Calculated properties

compound  space group  case  functional  result
SrLa2Ta2N6  I4/mmm  at 600 K  r2SCAN meta-GGA  phonon frequency below which 50% of the heat is carried 80 cm^-1; phonon frequency below which 90% of the heat is carried 467 cm^-1
tetragonal BaLa2ZnO5 (barium lanthanum zinc oxide)  #140  T/K = 300  r2SCAN meta-GGA  50% quantile of the κL-weighted phonon frequency distribution for a 100 nm grain size 67 cm^-1; 90% quantile of the κL-weighted phonon frequency distribution for a 100 nm grain size 256 cm^-1